Q: What does HSE12s give for InAgCu2Sn8 (space group I4/mmm)?
A: The volume is 25 Å³/atom.

Q: What does PBEsol give for Y2Zn6Ga (space group P-3m1, no. 164)?
A: The volume is 17 Å³/atom.